Simulation summary

Crystal	System	Theory	Remark	lg(r$_{net}$ / s⁻¹) per site, competing pathways excluded, T = 150 °C	lg(r$_{net}$ / s⁻¹) per site, competing pathways excluded, T = 250 °C	lg(r$_{net}$ / s⁻¹) per site, competing pathways excluded, T = 350 °C	lg(r$_{net}$ / s⁻¹) per site, competing pathways excluded, T = 450 °C
a-HfO$_{2}$ with an OH site density of 6.7 sites/nm²	reaction C2H5S2* + H* → ethanedithiol at a full inhibitor layer of 1,2-ethanedithiol (bound by ethanedithiol + OH* → C2H5S2* + H2O; 3.3 per nm²), 1.19 nm² of surface per supercell	transition-state theory on HSE06-D3(BJ)//r²SCAN+rVV10	r2SCAN+rVV10 missed its lab check on layers' densities and losses; one patch of a glass that a learned potential made; the loss may only thin the layer	-5.0	-0.5	2.4	4.6